PBEsol on HSE06 geometries run on hexagonal GaN, (B_Ga–Fe_Ga) defect complex, charge 0, spin 5/2, about C1 symmetry, nucleus: Ga with 4 N at 1.94 to 1.95 Å, 3.17 Å from the atom with the most spin finished: quadrupole coupling eQVzz/h of ⁶⁹Ga = 4.61 MHz, net spin on the atom (in its Voronoi cell) = 0.014 electrons